Compound  System  Theory  Remark  Result
NH2/NH-terminated amorphous Si3N4 (4.3 NH2/nm², 4.3 NH/nm²)  reaction N-[C3H7Cl2Si]* + MoCl5 → N-MoCl4* + [C3H7Cl2Si]Cl at a full inhibitor layer of trichloro(propyl)silane (bound by Si(nPr)Cl3 + H* → SiC3H7Cl2* + HCl; 2.6 per nm²), less one molecule per cell,, simulation cell cross-section 1.16 nm²  rev-vdW-DF2//r2SCAN+rVV10  not checked against measurements; from a constrained structure, not a true saddle; its edge-sharing tetrahedra may be unusually reactive; one patch of a glass that a learned potential made; the slab has a lower form  TS energy relative to separated reactants 1.78 eV; activation barrier from the adsorbed state 2.32 eV
amorphous Al2O3 with 7.2 OH/nm²  reaction [C2F3O2]* + MoO2Cl2 → Cl* + [C2F3O2]MoO2Cl* at a full inhibitor layer of CF3COOH (bound by CF3COOH + OH* → C2O2F3* + H2O; 3.6 per nm²), simulation cell cross-section 1.11 nm²  rev-vdW-DF2//r2SCAN+rVV10  not checked against measurements; one patch of a glass that a learned potential made; the slab has a lower form  TS energy relative to separated reactants 0.85 eV; activation barrier from the adsorbed state 1.34 eV
clean Si(001)-2x1, one subsurface Ga just under the site  reaction AsH3(g) → AsH2* + H* (dissociative adsorption) at the two atoms of one dimer (bare Si and bare Si), periodic surface cell, 2.36 nm²  r2SCAN+rVV10  this method missed its lab check on barriers  transition state energy with respect to the isolated reactants -0.40 eV; reverse reaction barrier 2.06 eV
amorphous WO3 with 4.1 OH per nm² (a model of tungsten's native oxide)  reaction [C4H10O3P]* + Ru(tmm)(CO)3 → [C4H10O3P]Ru(tmm)(CO)2* + CO (Ru(tmm)(CO)3 = tricarbonyl(trimethylenemethane)ruthenium) at a full inhibitor layer of butylphosphonic acid (bound by BuPO3H2 + OH* → PC4H10O3* + H2O; 1.4 per nm²), less one molecule per cell,, 1.46 nm² cell  HSE06-D3(BJ)//r2SCAN+rVV10  not checked against measurements; an unconfirmed saddle; one patch of a glass that a learned potential made  TS energy relative to separated reactants 1.49 eV; activation barrier from the adsorbed state 2.35 eV
clean W(110) surface  reaction Mo(NtBu)2(NMe2)2 → Mo(NtBu)(NMe2)2* + NtBu* (Mo(NtBu)2(NMe2)2 = bis(tert-butylimido)bis(dimethylamido)molybdenum) at a full inhibitor layer of acetylacetone (enol) (bound by Hacac → C5H7O2* + ½ H2; 2.7 per nm²), simulation cell cross-section 1.48 nm²  optB88-vdW//r2SCAN+rVV10  not checked against measurements; from a constrained structure, not a true saddle  TS energy relative to separated reactants 7.52 eV; activation barrier from the adsorbed state 8.60 eV; change in transition-state energy due to the inhibitor (inhibited − uninhibited, most favorable site on each) 12.01 eV
clean TiN (100) facet  reaction RuCp2 → C10H9Ru* + H* (by C-H scission, with the H going to the surface's N; RuCp2 = bis(cyclopentadienyl)ruthenium) at a full inhibitor layer of aniline (bound by aniline → C6H6N* + ½ H2; 4.5 per nm²), simulation cell cross-section 1.78 nm²  optB88-vdW//r2SCAN+rVV10  not checked against measurements; from a constrained structure, not a true saddle  TS energy relative to separated reactants 4.24 eV; change in transition-state energy due to the inhibitor (inhibited − uninhibited, most favorable site on each) 3.93 eV
clean Pt(111) surface  reaction HfCl4 → HfCl3* + Cl* at a full inhibitor layer of trimethoxy(propyl)silane (bound by Si(nPr)(OMe)3 → SiC6H15O3* + ½ H2; 1.8 per nm²), simulation cell cross-section 1.67 nm²  rev-vdW-DF2//r2SCAN+rVV10  not checked against measurements; the top may be a constrained point on the way into the layer  TS energy relative to separated reactants -0.51 eV; change in transition-state energy due to the inhibitor (inhibited − uninhibited, most favorable site on each) 0.69 eV
vitreous La2Si2O7  reaction La-O + H2O → La-OH + H-O of one molecule with one La-O bond, mean value for 3 representative bonds  rev-vdW-DF2 on r2SCAN+rVV10 geometries  barely checked against measurements; a learned potential made the glass; probably about 0.2 eV too low, to judge by coupled cluster on molecules; the search is unsure in glasses with a metal; many such bonds gave no path; at some sites the attacked bond doesn't fully break; at some sites a higher saddle may lie on the way  ETS (vs. free gas + empty glass) 0.42 eV
amorphous TiO2 with 4.1 OH/nm²  reaction O-H* + Ru(EtCp)2 → O-Ru(EtCp)* + EtCpH (Ru(EtCp)2 = bis(ethylcyclopentadienyl)ruthenium) at a full inhibitor layer of bis(dimethylamino)dimethylsilane (bound by SiMe2(NMe2)2 + H* → SiC4H12N* + C2H7N; 2.0 per nm²), less one molecule per cell,, simulation cell cross-section 1.46 nm²  r2SCAN+rVV10  not checked against measurements; from a constrained structure, not a true saddle; one patch of a glass that a learned potential made  TS energy relative to separated reactants 0.24 eV; activation barrier from the adsorbed state 1.25 eV; change in transition-state energy due to the inhibitor (inhibited − uninhibited, most favorable site on each) -0.16 eV
amorphous SiO2 with 4.1 OH/nm²  reaction Ru(tmm)(CO)3 → Ru(tmm)(CO)2* + CO (Ru(tmm)(CO)3 = tricarbonyl(trimethylenemethane)ruthenium) at a full inhibitor layer of butylphosphonic acid (bound by BuPO3H2 + OH* → PC4H10O3* + H2O; 3.4 per nm²), simulation cell cross-section 1.45 nm²  rev-vdW-DF2//r2SCAN+rVV10  not checked against measurements; from a constrained structure, not a true saddle; one patch of a glass that a learned potential made; the slab has a lower form  TS energy relative to separated reactants 3.37 eV; activation barrier from the adsorbed state 4.03 eV; change in transition-state energy due to the inhibitor (inhibited − uninhibited, most favorable site on each) 2.29 eV
a-SiN:H with 20 at.% H (Si44N62H26 model)  reaction Si-N + HF → Si-F + H-N of one molecule with one Si-N bond, site: one bond selected for low TS energy, length: 1.78 Å, attacked Si neighbours: 4 N, leaving N neighbours: 1 H + 2 Si, angles to the bond at N: 112°, 133°  r2SCAN on r2SCAN+rVV10 geometries  barely checked against measurements; the glass is a bond-switching model; probably about 0.2 eV too low, to judge by coupled cluster on molecules; the highest of 2 saddles; the attacked bond doesn't fully break; a higher saddle may lie on the way  ETS (vs. free gas + empty glass) -0.20 eV; activation energy Ea from the lowest-energy pre-reaction state at the bond 0.25 eV
amorphous HfO2 with 6.7 OH/nm²  reaction [C2H3O2]* + Hf(MeCp)2Me2 → Me* + [C2H3O2]Hf(MeCp)2Me* (Hf(MeCp)2Me2 = dimethylbis(methylcyclopentadienyl)hafnium) at a full inhibitor layer of acetic acid (bound by AcOH + OH* → C2H3O2* + H2O; 6.7 per nm²), simulation cell cross-section 1.19 nm²  ωB97M-V//r2SCAN+rVV10  not checked against measurements; from a constrained structure, not a true saddle; one patch of a glass that a learned potential made  TS energy relative to separated reactants 1.00 eV; activation barrier from the adsorbed state 1.99 eV
hydroxylated m-ZrO2(-111) with 4.5 bridging OH/nm²  reaction O-H* + Zr(NMe2)4 → O-Zr(NMe2)3* + HNMe2 (Zr(NMe2)4 = tetrakis(dimethylamido)zirconium) at a full inhibitor layer of bis(dimethylamino)dimethylsilane (bound by SiMe2(NMe2)2 + H* → SiC4H12N* + C2H7N; 2.3 per nm²), less one molecule per cell,, simulation cell cross-section 1.33 nm²  r2SCAN+rVV10  not checked against measurements  TS energy relative to separated reactants -1.64 eV; activation barrier from the adsorbed state 0.44 eV; change in transition-state energy due to the inhibitor (inhibited − uninhibited, most favorable site on each) 0.94 eV; reaction energy with the products still adsorbed, referenced to the separated reactants -2.25 eV; reaction energy from the separated reactants to the separated products -2.54 eV
amorphous InGaZnO4  reaction Ga-O + H2 → Ga-H + H-O of one molecule with one Ga-O bond, mean over 3 typical bonds  PBE0-D3(BJ) on r2SCAN+rVV10 geometries  barely checked against measurements; a learned potential made the glass; probably about 0.2 eV too low, to judge by coupled cluster on molecules; the search is unsure in glasses with a metal; reducing the cations instead may be far more favourable; at some sites the attacked bond doesn't fully break  ETS (vs. free gas + empty glass) 2.12 eV
amorphous sp²-BN  reaction B-N + H2 → B-H + H-N of one molecule with one B-N bond, attack on B bonded to 3 N, cleaving one typical 1.44 Å bond to N that links 3 B, at 110° and 119° to that bond  PBE0-D3(BJ) on r2SCAN+rVV10 geometries  barely checked against measurements; the glass is a bond-switching model; other bonds change too; probably about 0.2 eV too low, to judge by coupled cluster on molecules  ETS (vs. free gas + empty glass) 1.82 eV; activation energy Ea from the lowest-energy pre-reaction state at the bond 1.90 eV
clean Ru(0001) surface  reaction Hf(NMe2)4 → C8H23HfN4* + H* (by C-H scission; Hf(NMe2)4 = tetrakis(dimethylamido)hafnium) at a full inhibitor layer of trimethylamine (bound by NMe3 → C3H8N* + ½ H2; 3.2 per nm²), less one molecule per cell,, simulation cell cross-section 1.57 nm²  rev-vdW-DF2//r2SCAN+rVV10  not checked against measurements  TS energy relative to separated reactants -0.08 eV; activation barrier from the adsorbed state 0.79 eV; change in transition-state energy due to the inhibitor (inhibited − uninhibited, most favorable site on each) 2.76 eV; reaction energy with the products still adsorbed, referenced to the separated reactants -0.73 eV
amorphous SiCN:H with a hydrogen content of 39 at.% (simulation cell Si36N22C28H54)  reaction Si-H + H2 → Si-H + H2 of one molecule with one Si-H bond, scissile bond 1.46 Å, one site picked for low product energy, Si reaction center bound to 1 H and 3 N, departing H bound to 1 Si  rev-vdW-DF2 on r2SCAN+rVV10 geometries  barely checked against measurements; the glass is a bond-switching model; other bonds change too; probably about 0.2 eV too low, to judge by coupled cluster on molecules  ETS (vs. free gas + empty glass) 2.95 eV; activation energy Ea from the lowest-energy pre-reaction state at the bond 2.96 eV
clean Cu(111) surface  reaction Hf(NEtMe)4 → Hf(NEtMe)3* + NEtMe* (Hf(NEtMe)4 = tetrakis(ethylmethylamido)hafnium) at a full inhibitor layer of butanethiol (bound by BuSH → C4H9S* + ½ H2; 6.1 per nm²), less one molecule per cell,, simulation cell cross-section 1.48 nm²  rev-vdW-DF2//r2SCAN+rVV10  not checked against measurements; a surface atom is drawn up, over an unknown barrier; from a constrained structure, not a true saddle  TS energy relative to separated reactants 3.15 eV; activation barrier from the adsorbed state 3.73 eV; change in transition-state energy due to the inhibitor (inhibited − uninhibited, most favorable site on each) 4.02 eV
organosilicate glass (SiCOH) with two methyl groups to three Si (modelled as Si27C18O45H54)  reaction Si-CH3 + H2 → Si-H + CH4 of one molecule with one Si-CH3 bond, mean over 3 typical bonds  r2SCAN+rVV10  barely checked against measurements; the glass is a bond-switching model; probably about 0.2 eV too low, to judge by coupled cluster on molecules  ETS (vs. free gas + empty glass) 2.97 eV; activation energy Ea from the lowest-energy pre-reaction state at the bond 3.05 eV
hydrogen-free a-SiOC containing 9 at.% carbon (Si42C10O64 cell)  reaction Si-C + H2O → Si-OH + H-C of one molecule with one Si-C bond, at one 1.98 Å bond picked for a low product, with the attacked Si bonded to 3 O and 1 C, and the leaving C to 4 Si at angles of 108°, 108° and 120° to the bond  rev-vdW-DF2 on r2SCAN+rVV10 geometries  barely checked against measurements; the glass is a bond-switching model; probably about 0.2 eV too low, to judge by coupled cluster on molecules; the highest of 3 saddles; a higher saddle may lie on the way  ETS (vs. free gas + empty glass) 0.80 eV
Si(100)-(2×1), with one OH and one H on each dimer, and every OH on the same side of the row  reaction O-H* + Ru(EtCp)2 → O-Ru(EtCp)* + EtCpH (Ru(EtCp)2 = bis(ethylcyclopentadienyl)ruthenium) at a full inhibitor layer of (dimethylamino)trimethylsilane (bound by SiMe3(NMe2) + H* → SiC3H9* + C2H7N; 3.4 per nm²), less one molecule per cell,, 1.18 nm² cell  optB88-vdW//r2SCAN+rVV10  not checked against measurements; a higher saddle may lie on the way; a spectator ligand has slipped on or left its metal; an unconfirmed saddle  TS energy relative to separated reactants 2.43 eV; activation barrier from the adsorbed state 3.69 eV
adsorbate-free (010) face of NiSi (Miller indices referred to the Pnma cell with b shortest)  reaction HfCl4 → HfCl3* + Cl* at a full inhibitor layer of butanethiol (bound by BuSH → C4H9S* + H*; 4.4 per nm²), simulation cell cross-section 1.13 nm²  rev-vdW-DF2//r2SCAN+rVV10  not checked against measurements; from a constrained structure, not a true saddle; the slab has a lower form  TS energy relative to separated reactants 0.43 eV; activation barrier from the adsorbed state 0.98 eV; change in transition-state energy due to the inhibitor (inhibited − uninhibited, most favorable site on each) 1.74 eV
clean Mo(110) surface  reaction Ru(tmm)(CO)3 → Ru(tmm)(CO)2* + CO* (Ru(tmm)(CO)3 = tricarbonyl(trimethylenemethane)ruthenium) at a full inhibitor layer of butanal (bound by butanal → C4H7O* + ½ H2; 5.9 per nm²), less one molecule per cell,, simulation cell cross-section 1.54 nm²  optB88-vdW//r2SCAN+rVV10  not checked against measurements; from a constrained structure, not a true saddle; the inhibitors move aside, over an unknown barrier; the top may be a constrained point on the way into the layer  TS energy relative to separated reactants 1.68 eV; change in transition-state energy due to the inhibitor (inhibited − uninhibited, most favorable site on each) 6.18 eV
amorphous organosilica (SiCOH) with a quarter of its siloxane linkages replaced by Si-CH2-Si (represented by Si32C16O48H32)  reaction Si-C + NH3 → Si-NH2 + H-C of one molecule with one Si-C bond, one bond selected for low ETS, r = 1.88 Å, θ(Si–C–X) = 103°/112°/120°, nearest neighbors of attacked Si: 1 O and 3 C, of leaving C: 2 H and 2 Si  r2SCAN+rVV10  barely checked against measurements; the glass is a bond-switching model; probably about 0.2 eV too low, to judge by coupled cluster on molecules  ETS (vs. free gas + empty glass) 1.55 eV; activation energy Ea from the lowest-energy pre-reaction state at the bond 0.75 eV